We ran rev-vdW-DF2 on (CH3)3CN adlayer on Si-terminated NbSi2(10-12) (lateral cell area: 2.05 nm²) and found that its work function at a coverage of 3.9 per nm² is 3.48 eV and its mean Bader partial charge summed over each adsorbate, at 3.9 adsorbates per square nanometer is -1.32 e.
When the splitting of adsorbed CH2C(C)N into adsorbed CH2CC and one nitrogen adatom on the silicon-terminated (10-11) plane of hexagonal MoSi2 is calculated with harmonic transition-state theory on r²SCAN+rVV10//rev-vdW-DF2 (remark: the same calculation in rev-vdW-DF2 missed its lab check on barriers), the log10 of the rate constant of the forward reaction in s⁻¹ at 200 °C is -2.9, the log10 of the rate constant of the forward reaction in s⁻¹ at 300 °C is 0.0, the log10 of the rate constant of the forward reaction in s⁻¹ at 400 °C is 2.1 and the log10 of the site-normalized backward rate constant in s⁻¹ at unit coverages, 300 °C is 6.6.
We ran HSE06-D3(BJ)//r²SCAN+rVV10 on the reaction N-H* + PH2(tBu) → N-PH(tBu)* + H2 (PH2(tBu) = (tert-butyl)phosphine) on a-Si2N2O surface with 1.7 NH2 nm⁻², 3.4 OH nm⁻² and 3.4 NH nm⁻² (slab cell with a surface area of 1.18 nm²) (remark: r2SCAN+rVV10 missed its lab check on barriers; its edge-sharing tetrahedra may be unusually reactive; one patch of a glass that a learned potential made; the slab has a lower form) and found that its barrier height measured from the adsorbed state is 2.41 eV and its apparent barrier (transition state vs. separated reactants) is 1.78 eV.
When migration of the carbon interstitial in RuSi (Pm-3m) is calculated with r²SCAN+rVV10 + harmonic transition-state theory on rescaled r²SCAN geometries and vibrations (remark: not checked against measurements; most of the impurity would be trapped at vacancies, so a measured diffusivity would be lower), the log₁₀ D (D in m²/s) at 100 °C is -27.9, the log₁₀ D (D in m²/s) at 400 °C is -18.2, the log₁₀ D (D in m²/s) at 800 °C is -13.7, the diffusion Ea (local Arrhenius slope, 400 °C) is 1.61 eV and the log10 D0 (D0 in m²/s, T = 400 °C) is -6.1.
We ran B2GP-PLYP-D3(BJ)//ωB97X-D3(BJ) on the ionizing electron–ZnCl2(OH2) collision producing ZnCl2 + H2O⁺ + 2e in the gas phase (remark: not checked against measurements) and found that its thermodynamic threshold (T = 0 K) is 13.02 eV.
We ran rev-vdW-DF2 on the surface step MoF6* + H* → MoF5* + HF* on an Mo(321) slab carrying 10.8 preadsorbed H atoms per nm² (lateral cell area: 1.11 nm²) (remark: this method missed its lab check on clean surfaces' barriers; an adsorbed state may be short-lived; a ligand has nearly left the adsorbed molecule; the barrier may be too low, as DFT didn't follow the whole path; only an estimate, as no saddle converged) and found that its ΔE‡ from the separately adsorbed reactants is 1.55 eV.
When breithauptite (NiSb) (r2SCAN-relaxed structure) is calculated with r²SCAN + Boltzmann transport with a constant mean free path (remark: this method missed its lab check; the mean Hall coefficient's sign depends on the scattering that is assumed; the bands' parts of the mean Hall coefficient nearly cancel, so unequal scattering could change even its sign), the initial slope dρ_H/dB of the ordinary Hall resistivity for B ∥ a at 295 K (negative if electron-like) is 0.639 ×10⁻¹⁰ m³/C, the low-field ordinary RH (295 K, H ∥ c) is -0.994 ×10⁻¹⁰ m³/C and the directionally averaged low-field Hall coefficient R0 at T = 295 K is 0.095 ×10⁻¹⁰ m³/C.
We ran r²SCAN on the perfect 60° dislocation in AlAs (F-43m) (Burgers vector 1/2⟨110⟩, line along ⟨110⟩, glide plane (111), core structure: glide set, with a 5/7 ring and a single period, dipole array with cores 20 Å apart) (remark: not checked against measurements) and found that its shortest Al–As bond in the Al dislocation core is 2.38 Å, its longest Al–As bond length in the Al dislocation core is 2.64 Å and its homonuclear Al-Al bond length, Al core is 2.53 Å.